* tetragonal YNbO$_{4}$ [I4$_{1}$/a, #88], pressure: 6 GPa: B3PW91 theoretical smallest direct gap 5.936 eV; vs expt.: YNbO4 (C2/c) at ambient pressure: band gap 4.1 eV